According to r²SCAN, orthorhombic Sc6OsZn5 in Cmmm, no. 65 has a Bader volume averaged over Sc sites of 11.7 Å3, a Bader volume averaged over Os sites of 30.5 Å3 and a Bader volume averaged over Zn sites of 23.3 Å3.

At the r²SCAN level, tetragonal Mn2Pt8P in P4/mmm, no. 123 shows a Bader volume averaged over Mn sites of 9.7 Å3, a Bader volume averaged over Pt sites of 17.0 Å3 and a Bader volume averaged over P sites of 10.8 Å3.